DFT results

At the r²SCAN level, Ti4GeC3 MAX phase shows a mass density of 5.30 g/cm^3, a signed distance to the hull of all other phases (positive above) of -3 meV/atom, a cohesive energy of 6.64 eV per atom and an electronic DOS g(EF) of 0.31 per eV per atom.
According to r²SCAN, CaCu2Sn2 (No. 12) has a mass density of 6.37 g/cm^3, a signed distance to the hull of all other phases (positive above) of -11 meV/atom, a cohesive energy of 3.62 eV per atom and an electronic DOS g(EF) of 0.34 per eV per atom.